Q: What does MACE-MPA-0 (machine-learned potential) give for TiTaN2 (P-6m2)?
A: The Voigt–Reuss–Hill shear modulus is 176.0 GPa, the Young's modulus (Voigt–Reuss–Hill average) is 438.3 GPa, the elastic constant C11 is 624.0 GPa, the elastic constant C12 is 208.8 GPa, the elastic constant C13 is 133.0 GPa and the elastic constant C33 is 439.5 GPa.

Task: estimate the GGA-PBEsol result for ordered W₀.₂₅Mo₀.₇₅S₀.₇₅Te₁.₂₅ (Pm) (remark: doubtful: it includes the strain energy of another functional's geometry).
Answer: ΔE_f -0.47 eV atom⁻¹

Q: What does SevenNet-l3i5 (machine-learned potential) give for a free-standing 2D crystal of GeBiSbTe₄ (uniaxial strain of -1.5% parallel to the shortest primitive vector)?
A: The energy relative to the unstrained structure is 0.855 meV atom⁻¹ and the σ_2D (uniaxial, tensile positive) is -0.799 N/m.

When Si (Fd-3m) is measured, the shear modulus is 64.1 GPa, the Young's modulus is 163 GPa (single crystal, listed for {111} crack plane), the Poisson's ratio is 0.28 (298 K), the longitudinal speed of sound is 9.04 km/s and the transverse speed of sound is 5.35 km/s (298 K, isotropic average from elastic moduli). When Si (diamond, Fd-3m) is measured, the Knoop hardness is 1150 kgf/mm², or 11.28 GPa (300 K).
Task: estimate the GGA-PBE result for R8 Si (remark: doubtful).
Answer: Voigt–Reuss–Hill shear modulus 63.19 GPa, Young's modulus (Voigt–Reuss–Hill average) 150.0 GPa, Hill-averaged Poisson ratio 0.187, H_V (empirical estimate) 9.542 GPa, longitudinal wave velocity of the polycrystalline aggregate 8.023 km/s and polycrystalline shear wave velocity 4.978 km/s